DFT results

compound & symmetry & case & theory & remark & result \\
\hline
magnesium yttrium telluride (MgY2Te4) & C2/m, monoclinic & (110) slab, 12.2 Å film & r²SCAN & - & conduction band minimum below the vacuum level 3.77 eV \\
Re3PtFe4 & Fmm2 & - & PBEsol & - & mean nearest-neighbour (NN) distance of platinum for a coordination number of 12 2.593 angstrom \\
intermetallic Hf3Co2Ga4 & P3, trigonal & neutral Hf on the Ga site (Hf(Ga)) (12-fold site), 27-atom cell & r²SCAN & - & DOS within ~0.4 eV of E_F 0.447 states/eV per atom \\
Hf2PtSe4Te2 & - & neutral Pt on the Se site (Pt(Se)) (site 3 of 4) in a sheet, 27-atom cell, from the pure elements & WC & doubtful: it includes the strain energy of another functional's geometry & formation energy 1.82 eV \\
strontium palladium silver arsenide (SrPdAgAs2) & P4/nmm, tetragonal & (100) slab, 8.8 Å film & PBEsol & - & γ_surf 0.89 J m-2 \\
Hf4SnC2Se & P-6m2, hexagonal & - & r²SCAN & - & lattice constant a 3.387 angstrom; unit-cell parameter c 13.39 angstrom; mass per unit volume 11.68 g/cc; mean nearest-neighbour distance 2.446 angstrom; shortest interatomic contact 2.289 angstrom \\
intermetallic BaCa2Au2 & Cmc2_1, orthorhombic & - & HSE06 & doubtful & DOS within ~0.2 eV of E_F 0.594 states/eV per atom \\
tin tantalum niobium oxide (SnTaNbO6) & Cm, monoclinic & (010) slab, 3.8 Å film & r²SCAN & - & γ_surf 0.48 J m-2 \\
Sc4Co3Zn & P4/mmm & Cd substituting for Zn, 1 in 4 & r²SCAN & - & energy of substitution 0.22 eV \\
intermetallic LuNiAl2 (001) & Cmcm, orthorhombic & 10.2 Å film & HSE06 & - & DOS within ~0.2 eV of E_F 0.417 states/eV per atom \\
Mg2YAg & F-43m & (110) surface, 12.4 Å film & HSE06 & - & calculated energy gap 0.00 eV \\
antiperovskite Yb3PbO & - & Yb-site Sc (Sc(Yb)), 8.33% Sc & HSE06 & - & DOS within ~0.4 eV of E_F 0.190 states/eV per atom \\
La2W3O12 & C2/c & Sc substituting for La, 1 in 4 & HSE06 & - & calculated largest gap near E_F 5.276 eV; calculated energy gap between occupied and unoccupied states 5.276 eV \\
strontium silver germanide (Sr2AgGe2) & C2/m, monoclinic & (001) slab, 9.8 Å film & HISS & - & DOS within ~0.2 eV of E_F 0.523 states/eV per atom \\
In3BN4 & P-43m & neutral H interstitial, 64-atom cell & PBEsol & - & DOS within ~0.4 eV of E_F 0.104 states/eV per atom \\
In3Ga2P2Sb3 & Cm, monoclinic & neutral Ga on the P site (Ga(P)) (next to 4 In), 30-atom cell & r²SCAN & - & mean outward relaxation of the nearest neighbours around the defect 0.004 angstrom; greatest distance moved by any host atom 0.065 angstrom \\